Simulation summary

compound  symmetry  case  method  remark  result
HfTi₂PdNi₃As₄  Pm, monoclinic  -  r2SCAN  -  B0 147 GPa
Cd₂Hg₄Se₃Te₃  P3m1, trigonal  -  PET-OMat-S (machine-learned potential)  -  polycrystalline shear modulus in the Voigt-Reuss-Hill approximation 14.09 GPa; isotropic Young's modulus in the Voigt–Reuss–Hill (VRH) scheme 37.49 GPa; c11 59.65 GPa; c12 26.47 GPa; c13 23.89 GPa; c33 63.53 GPa
Co₃Pd₅  P2/m, monoclinic  -  vdW-DF2  not the ground state  net spin moment 0.0 μB per atom
MnFe₃PtNi₃  Imm2, orthorhombic  +1% isotropic strain within the (001) plane  PBEsol  -  density of electronic states g(E) within roughly 0.2 eV on either side of the Fermi level 1.008 states/eV per atom; spin polarization near the Fermi level -2.52 %; highest spin magnetic moment among all atomic sites 2.752 μ_B; strain energy 1.780 meV atom⁻¹; mean in-plane normal stress in the tension-positive convention 2.245 GPa
PtAsS  P2₁3, cubic  -  HSE06  -  density of electronic states g(E) within roughly 0.4 eV on either side of the Fermi level 0.394 states/eV per atom
ordered PtGe₀.₅Si₀.₅  P4/nmm, tetragonal  -  LDA  -  formation enthalpy -0.6 eV/atom
ordered CoGe₁.₅Si₀.₅  Aem2, orthorhombic  -  PET-OMat-S (machine-learned potential)  -  mean atomic volume 14 Å3/atom
PbCu₃O₂Se₂  Fmm2, orthorhombic  -  rMS-RPBEl  -  density of electronic states g(E) within roughly 0.2 eV on either side of the Fermi level 0.306 states/eV per atom
PdNi₃S₄  P4̄3m, cubic  -  PBEsol  -  formation enthalpy -0.2 eV/atom
Ca₂CrO₄  I4/mmm, tetragonal  shear strain of +4.5% between the [110] and [001] directions  LAK  -  net spin moment 0.3 μB per atom
Y₃Ni₂MnAl₃  P6̄2m, hexagonal  -1.5% isotropic strain within the (0001) plane  PBEsol+DMFT  -  highest long-lived on-site d-electron moment in the paramagnetic (PM) phase 2.705 μ_B; largest instantaneous d-electron local moment 3.040 μ_B
YCo₂Si₂  I4/mmm, tetragonal  under 5 GPa pressure  PBEsol+DMFT  -  highest long-lived on-site d-electron moment in the paramagnetic (PM) phase 0.132 μ_B; largest instantaneous d-electron local moment 1.365 μ_B; mass enhancement factor 1.230